Simulation summary

When the recoil ejection of F from the surface of initially bare Si(100), with buckled dimers (p(2×2)), then modified (added F: 3.4 per nm²) (kick along the outward normal to the F atom, which has 1 F-Si bond to the surface and is outermost, 1.18 nm² cell at 0 K, one trajectory after a recoil of 6.846 eV) is calculated with r2SCAN molecular dynamics, the maximum restoring force F_max on F is 4.05 eV/Å, the displacement of F along the outward surface normal at the maximum restoring force is 0.45 angstrom, the angle between the flight direction and the surface normal as the F comes clear is 16 °, the parallel kinetic energy E∥ of F on clearing the surface is 0.06 eV, the instantaneous kinetic energy of the substrate atoms as the F breaks clear is 0.32 eV and the largest displacement of any substrate atom when the fluorine atom breaks free of the surface is 0.51 angstrom.